Calculated properties

According to rev-vdW-DF2, CH3CH2O adsorbed on Mo(110) precovered with 2.3 (Cp) per nm² (1.75 nm² cell) has a shortest O–Mo bond length between adsorbate and surface of 2.15 Å, a C–H bond distance in the adsorbate of 1.10 Å, an intramolecular C–C bond length of the adsorbed species of 1.51 Å and a C–O bond distance in the adsorbate of 1.44 Å.